Calculated properties

formula	space group	system	functional	remark	result
monoclinic ordered HfS1.5Se0.5	Cm, #8	isolated sheet, layer count 2	PBE0@PBE	-	EA 4.4 eV
PdSn4	Ccce	(001) surface, 12.8 Å film	vdW-DF-cx	-	electronic DOS in a window of about ±0.2 eV centered on the Fermi energy 0.467 states/eV per atom
Cu3Se2	P-421m	-	DFT-PBEsol	-	calculated band gap 0.0 eV
ZrTaSnSe6	P3m1	neutral Sn-on-Zr antisite, 36-atom cell	r2SCAN+D3(BJ)	doubtful	electronic DOS in a window of about ±0.4 eV centered on the Fermi energy 0.242 states/eV per atom
(11-20)-oriented trigonal AlInAsSb surface	P3m1, #156	thickness t = 8.5 Å	DFT (LDA)	-	EA 4.2 eV
HfTi2	P-3m1	-	DFT-PBE	doubtful: the average over energy may be far from the value at the Fermi level itself, and can even change the other way	electronic DOS in a window of about ±0.4 eV centered on the Fermi energy 1.128 states/eV per atom
monoclinic Sn2Ge2C	Cm, #8	In_Sn defect (site 2 of 4), doped with 25% indium	AM05	-	electronic DOS in a window of about ±0.4 eV centered on the Fermi energy 0.138 states/eV per atom
(001)-oriented reidite-type HfSiO4 surface	-	thickness t = 10.5 Å	DFT-PBE	-	EA 2.9 eV
tetragonal CdTi2	I4/mmm, #139	neutral V_Ti defect, Ti-rich case, periodic cell with 27 atoms	AM05	doubtful: it includes the strain energy of another functional's geometry	defect formation energy 3.2 eV
triclinic ordered Ge0.5Si4.5C	P1, #1	neutral V_C defect (site 1 of 2), periodic cell with 24 atoms	optB88-vdW	-	electronic DOS in a window of about ±0.4 eV centered on the Fermi energy 0.139 states/eV per atom
(010)-oriented orthorhombic PbHgLa2Si2 surface	Imm2, #44	thickness t = 4.6 Å	DFT-PBEsol	-	surface formation energy 0.7 J m-2
monoclinic ordered InP0.5Sb0.5	Cm, #8	-	DFT-PBEsol	-	lattice parameter a 7.585 Å; lattice constant b 4.382 Å; unit-cell edge length c 14.59 Å; crystal density 5.319 g/cm3; average nearest-neighbor distance 2.637 Å; average bond length from In to its 4 closest atoms 2.691 Å
spinel Cr2FeS4	Fd-3m, #227	neutral V_Fe defect, periodic cell with 28 atoms	DFT-r2SCAN	-	electronic DOS in a window of about ±0.4 eV centered on the Fermi energy 0.215 states/eV per atom; spin polarization near the Fermi level 95.61 %; net μ_spin per cell 10 Bohr magnetons; highest spin moment of any atom 3.504 Bohr magnetons
Sr2AuC	Cmcm	-	DFT-r2SCAN	-	calculated band gap 0.0 eV
NbW3Te6S2	-	sheet	DFT-r2SCAN	-	electronic DOS in a window of about ±0.4 eV centered on the Fermi energy 0.396 states/eV per atom; enthalpy of mixing from the two-dimensional end members W2Te3S and Nb2Te3S of the same structure type 15.07 meV atom⁻¹
rhombohedral SbFeSe3	R3, #146	neutral Cu_i defect, periodic cell with 30 atoms	DFT-PBEsol	-	displacement d_max of the most displaced host atom 0.307 Å
FeLiAs	-	film with its surfaces parallel to the (100) planes, around 8 angstroms thick, outermost lithium swapped out for silver	DFT-PBE	-	average nearest-neighbor distance 2.441 Å; z_max − z_min of the atomic positions 6.099 Å; nearest-neighbor distance between a substituted site and the rest of the film 2.658 Å
tetragonal ZrHfSi2O8	I-4m2, #119	Ge_Si defect (site 2 of 2), 1/8 substitution	SevenNet-0 (machine-learned potential)	-	substitution energy 3.7 eV
trigonal AlTaHfC	P-3m1, #164	neutral V_C defect (next to 6 Hf), periodic cell with 32 atoms	DFT-PBE	-	electronic DOS in a window of about ±0.4 eV centered on the Fermi energy 0.403 states/eV per atom
monoclinic ordered In0.5Al0.5N	Cm, #8	neutral In_i defect, relative to the pure elements, supercell of 36 atoms	PBE+D3	doubtful: it includes the strain energy of another functional's geometry	defect formation energy 7.5 eV
(11-20)-oriented trigonal PbAs2O6 surface	P-31m, #162	thickness t = 5.0 Å	RPBE	doubtful: it includes the strain energy of another functional's geometry	surface formation energy 0.2 J m-2
ordered AlSe0.5S0.5	-	neutral V_S defect in a sheet, periodic cell with 36 atoms	PBE+D3	-	EA 4.3 eV
tetragonal Nb3TaC2N2	I4/mmm, #139	-	DFT-PBEsol	-	cell volume per atom 11 Å3/atom
Ga2Al2BP5	Cm	-	HSE06+D3(BJ)	-	calculated widest gap in the density of states around E_F 1.566 eV; calculated energy of the lowest unoccupied state relative to the highest occupied state 1.566 eV
4H-SiC	P63mc, #186	Bi_Si defect (site 2 of 2), 1/16 substitution	DFT (LDA)	doubtful: it includes the strain energy of another functional's geometry	substitution energy 6.8 eV
orthorhombic GaLuB4	Cmmm, #65	-	DFT (LDA)	doubtful	electronic DOS in a window of about ±0.4 eV centered on the Fermi energy 0.128 states/eV per atom
tetragonal Cu2AuTi	P4/mmm, #123	-	PET-OMat-S (machine-learned potential)	-	G_VRH 35.32 GPa; E_Hill 97.49 GPa; C11 147.5 GPa; C12 138.5 GPa; C13 117.6 GPa; C33 177.1 GPa
(100)-oriented orthorhombic AlGa2As3 surface	Imm2, #44	thickness t = 10.2 Å	DFT-PBE	-	surface formation energy 0.6 J m-2
orthorhombic WMoCr2N4	Fmm2, #42	-	LAK	doubtful	electronic DOS in a window of about ±0.4 eV centered on the Fermi energy 0.673 states/eV per atom
(010)-oriented monoclinic ZnCd2MgTe4 surface	Cm, #8	thickness t = 6.9 Å	PW91	-	ionisation energy 5.4 eV
rhombohedral GaS	R-3m, #166	Cl_S defect, (0001)-oriented, in-plane biaxial strain of +2.4%, 1 of 32 sites doped	vdW-DF-cx	doubtful: it includes the strain energy of another functional's geometry	substitution energy 1.0 eV
In2GaAlSb4	Cm	(010) surface, 6.8 Å film	DFT-r2SCAN	-	ionisation energy 4.9 eV